DFT results

With DFT (PBEsol), we obtain for stannous selenide in P2₁/m a photon energy at which the absorption coefficient reaches 10 μm⁻¹ of 0.927 eV, a reflectance R at λ = 589 nm of 58.07 %, a n at 589 nm of 4.506, a k (589 nm) of 3.560, a n at 193 nm of 1.044 and a k (193 nm) of 1.689. As measured, SnSe (Pnma) has a refractive index of 3.595 (long-wavelength limit, n infinity). Calculations on Sb substituting for Te (site 2 of 5) in MgHg5SeTe5 in P1 (1 in 15) with SCAN+rVV10 (remark: doubtful: it includes the strain energy of another functional's geometry) yield a substitution energy E_sub of 0.7 eV. Calculations on a (001) film of FeAs (about 9 Å thick, with Bi for the outermost As) with HISS yield a net magnetization of 1.2 μB per atom. Calculations on Mo2GeSi3 in P4mm with MACE-MPA-0 (machine-learned potential) (remark: without LO-TO splitting) yield an ω_max(Γ) of 394 cm^-1. Calculations on neutral Nb_Ta in Ta₆Nb in R-3 (35-atom simulation cell, Ta-rich chemical potentials) with r2SCAN meta-GGA (remark: doubtful: the reference from which the result counts may be unsound) yield a ΔEf of -0.1 eV. With DFT-LDA, we obtain for the (001) surface plane of TiNb₄C₄ in I4/m (8.9 Å thick film) a theoretical VBM–CBM gap of 0.0 eV. With r2SCAN meta-GGA, we obtain for CuGa₂PS₂ in I-4m2 a bulk modulus K of 86 GPa. Calculations on CuTa₂Sb₃ in P-4m2 with HSE06 hybrid DFT yield a mean density of states in a window of roughly ±0.4 eV centred on EF of 0.390 states/eV per atom.